4H-SiC (space group P63mc), F on C's site next to vanadium (V, which isn't a vacancy) on Si's site, 4H polytype, charge +1, spin 3/2, on the hexagonal site of C and the quasi-cubic site of Si, about C1 symmetry, nucleus: Si with 4 C at 1.85 to 1.89 Å, 3.08 Å from the atom with the most spin | PBEsol on HSE06 geometries (remark: this charge is never the stable one; a state with opposed spins is lower; the ground state is unsure; the isotropic part lacks core polarization) | A_iso(²⁹Si) -24.8 MHz | anisotropic ²⁹Si hyperfine constant b (A∥ = a + 2b) -0.76 MHz
diamond cubic Si (space group Fd-3m), Se on Si's site next to Te on Si's site, charge +1, spin 1/2, about C3v symmetry, nucleus: Si with 4 Si at 2.34 to 2.36 Å, 5.79 Å from the atom with the most spin, mean of 3 alike | PBEsol on HSE06 geometries (remark: probably depends on the cell's size; sensitive to the k-mesh; the isotropic part lacks core polarization) | A_iso(²⁹Si) -15.4 MHz | anisotropic ²⁹Si hyperfine constant b (A∥ = a + 2b) -0.48 MHz